Calculated properties

Cs3Sc2NpS6 in C2/m, no. 12
functional: r2SCAN+rVV10
spacing between the uppermost valence band and the next one of like spin: 0.00 eV

CrAsF in Pc, no. 7
functional: r2SCAN+rVV10
theoretical density: 4.88 g/cm3

Ca6Pd2N in P21/c, no. 14
functional: r2SCAN
bulk modulus B0: 37 GPa

Y6NSe3S2 in C2/m, no. 12
functional: r2SCAN
absorptive part of the interband relative permittivity at 0.5 eV: 28
absorptive part of the interband relative permittivity at 0.75 eV: 54
absorptive part of the interband relative permittivity at 1 eV: 20
absorptive part of the interband relative permittivity at 1.25 eV: 11
absorptive part of the interband relative permittivity at 1.5 eV: 12
absorptive part of the interband relative permittivity at 2 eV: 6.9

C21H16O2S in P1, no. 1
functional: r2SCAN+rVV10
ΔEf: -0.08 eV per atom

Ac2Mn2S5 in C2/m, no. 12
functional: r2SCAN
electron DOS effective mass: 0.67 m₀
effective density of states in the conduction band at 300 K: 1.4e+19 cm⁻³
energy difference from the first conduction band to the next with the same spin: 0.82 eV
hole eff. mass: 1.7 m₀
mh* (DOS): 3.5 m₀
effective density of states for holes at T = 300 K: 1.6e+20 cm⁻³

CoU2F10·8H2O in P21/c
functional: r2SCAN+U+rVV10
magnitude of the Co spin magnetic moment with spin-orbit coupling: 2.65 μB
magnitude of the U spin magnetic moment with spin-orbit coupling: 1.58 μB
total spin moment (SOC included): 3.00 μB per formula unit

CaThV2O8 in I-4m2
functional: r2SCAN
me* (∥ ab): 1.5 m₀
electron effective mass me* along the c direction: 1.3 m₀